Computed values

- interstitial F in the subsurface of Si-terminated IrSi(011), axes b < a < c, 1.3 F atoms/nm², most stable site 2.15 to 4.3 Å deep: RPBE on rescaled rev-vdW-DF2 geometries (remark: the same calculation in rev-vdW-DF2 missed its lab check on pure metals; a whole plane shifted sideways, so it may depend on the slab's size) absorption energy (F taken from gaseous HF minus ½ H2, negative if exothermic) 3.32 eV, energy relative to F on the surface 4.77 eV
- chlorine interstitial in the subsurface region of Ru(10-11), 1.5 Cl atoms/nm², most stable site 2.15 to 4.3 Å deep: RPBE on rescaled rev-vdW-DF2 geometries (remark: the same calculation in rev-vdW-DF2 missed its lab check on pure metals; metastable, as a structure with a displaced host atom lies over 1 eV lower) absorption energy (Cl taken from gaseous HCl minus ½ H2, negative if exothermic) 7.39 eV, energy relative to Cl on the surface 8.72 eV
- subsurface interstitial B under the Sc-terminated ScSi(010) surface, axes c < a < b, 1.7 B atoms/nm², most stable site up to 2.15 Å deep: r2SCAN+rVV10 on rescaled rev-vdW-DF2 geometries (remark: the same calculation in rev-vdW-DF2 missed its lab check on pure metals; run without spin, though it may be magnetic; metastable, as a structure with a displaced host atom lies over 1 eV lower) absorption energy (B taken from gaseous BH3 minus 3/2 H2, negative if exothermic) 0.78 eV, energy relative to B on the surface 0.17 eV